Calculated properties

We ran r2SCAN on Hf<sub>i</sub> diffusion in c-boron arsenide (path: the lowest for long-range travel, charge +2) (remark: not checked against measurements) and found that its lowest principal value of the elastic dipole difference, saddle point minus orientation-averaged ground state (positive = expansive) is -19.5 eV, its intermediate principal value of the saddle-point elastic dipole tensor relative to the orientation-averaged ground state (positive = expansive) is -1.7 eV and its largest eigenvalue of ΔP<sub>ij</sub> = P<sub>ij</sub>(saddle) − ⟨P<sub>ij</sub>(ground state)⟩ averaged over orientations (positive for lattice expansion) is 30.1 eV.